When trigonal C2 N1 O2 Tm6 (P-3m1) is calculated with DFT-r2SCAN (remark: 4f moments left out), the net spin moment is 0.0 μB per atom.
We ran DFT-r2SCAN on Mg2SiO4 (P-3m1) and found that its absolute ratio of negative- to positive-Grüneisen mode contributions to thermal expansion at room temperature, calculated with r²SCAN is 0.00 % and its fully quasi-harmonic mean linear thermal expansivity at room temperature computed with r2SCAN is 10.0 ppm/K. Measurements on Mg2SiO4 (forsterite, Pnma) find a linear thermal expansion coefficient of 11 10⁻⁶/K (273 to 1698 K).
When hexagonal B4 Ca1 Sc1 (P6/mmm) is calculated with DFT-r2SCAN, the compression modulus is 157 GPa.
We ran Boltzmann equation in PET-MAD, on a structure that the potential relaxed and DFT didn't on orthorhombic Ag3 Li1 O6 Si2 (Pca21) (temperature: 300) and found that its κC/(κP + κC) at room temperature (phonon BTE, ML potential) is 52.31 %, its 4ph share of the total scattering rate of heat-carrying phonons at room temperature (phonon BTE with an ML potential) is 12.5 %, its phonon mean-free-path at a normalised accumulated thermal conductivity of 0.5 at room temperature (Peierls–Boltzmann equation, ML interatomic potential) is 1.3 nm, its MLIP lattice thermal conductivity in the a direction at room temperature from the phonon BTE is 0.98 W m-1 K-1, its b-axis lattice thermal conductivity at room temperature (machine-learned interatomic potential, phonon BTE) is 1.35 W m-1 K-1 and its c-axis phonon thermal conductivity κph at room temperature (Boltzmann transport equation, MLFF) is 0.76 W m-1 K-1.
When rhombohedral Ba1 Hf1 K3 Nb6 O21 Rb3 (R3) is calculated with DFT-r2SCAN, the ΔHf is -2.9 eV atom⁻¹.
When orthorhombic B1 Ni4 Si1 (Pnma) is calculated with r²SCAN, quasi-harmonic to first order, the average linear CTE at room temperature (r2SCAN) is 11.5 ppm/K, the mean αL (r²SCAN, 300–1000 K) is 12.7 ppm/K, the r2SCAN Grüneisen parameter γ at room temperature is 2.08 and the r2SCAN thermal pressure coefficient at room temperature is 7.70 MPa/K.
We ran DFT-r2SCAN on a (151)-oriented surface of orthorhombic Re2 Ta2 V1 (Cmcm) and found that its work function is 4.8 eV.
We ran r²SCANh on monoclinic Hf1 Mg6 O10 V2 (P21/m) and found that its theoretical E_gap is 2.3 eV.
When trigonal Ge1 Te2 Zn1 (P3m1) is calculated with r²SCAN+rVV10, the compression modulus is 44 GPa.
When a (100)-oriented surface of orthorhombic As1 In3 P2 (Imm2) is calculated with DFT-r2SCAN, the specific surface energy is 0.7 J/m².
We ran DFT-PBEsol on a (11-21)-oriented surface of hexagonal Be4 Ge4 Hf3 Sc1 (P-6m2) and found that its specific surface energy is 2.0 J/m².
We ran DFT-r2SCAN on a (013)-oriented surface of orthorhombic B2 C1 N1 (Pmma) and found that its work function is 4.0 eV.
When cubic Fe1 Mn4 (P213) is calculated with DFT-r2SCAN, the maximum on-site magnetic moment is 3.68 μB, the magnetisation μ0M is 0.00 T and the spin polarization ratio at the Fermi energy (absolute value) is 0.00 %.
We ran r²SCAN+rVV10 on rhombohedral Cu6 K1 Na1 S4 (R-3m) and found that its net spin moment is 0.0 μB per atom.
We ran r²SCAN+rVV10 on rhombohedral Al2 Ga1 Zn1 (R3m) and found that its compression modulus is 85 GPa.
When Nb2RuB2 (P4/mnc) is calculated with DFT-r2SCAN, the intraband plasma energy at the r2SCAN level is 3.12 eV, the r2SCAN resistivity of a square wire of width 8 nm at room temperature is 84.8 micro-ohm cm, the phonon contribution to the resistivity at 77 K (Ziman formula, r2SCAN meta-GGA) is 7.30 micro-ohm cm, the r2SCAN Drude scattering time τ at room temperature is 7.6 fs, the r2SCAN phonon-limited TCR at room temperature is 0.399 % per K and the ρ_max/ρ_min over crystal directions in r2SCAN is 1.02.
When orthorhombic Cu3 O6 Pd2 Pt1 (Pmna) is calculated with DFT-r2SCAN, the ρ_calc is 8.26 g/cm3, the energy relative to competing phases is -1 meV/atom and the atomization energy per atom is 4.25 eV atom⁻¹.
When RbB2AsO6 (Pna21) is calculated with DFT-HSE06, the theoretical E_gap is 6.5 eV.
When monoclinic Li3 Mg1 Nb3 O24 W4 Zr1 (P2) is calculated with DFT-r2SCAN, the mean atomic volume is 12 Å^3/atom.
We ran r²SCAN+rVV10 on rhombohedral Cu3 H3 Pd4 (R3) and found that its shear modulus is 34 GPa and its Young's modulus is 94 GPa.
When hexagonal strontium aluminum tantalate (Sr2AlTaO6) (P63mc) is calculated with DFT-HSE06, the ΔHf is -3.1 eV atom⁻¹.
We ran DFT-r2SCAN on rhombohedral Fe15 Ga2 Y2 (R-3m) and found that its net spin moment is 2.0 μB per atom.
We ran DFT-PBEsol on tetragonal Os5 Ti6 Zn1 (P4/mmm) and found that its ΔHf is -0.6 eV atom⁻¹.
When tetragonal B3 C1 Ca1 (P4/mbm) is calculated with r²SCAN, from the Fermi surface, the mean plasma energy ħω_p is 3.97 eV.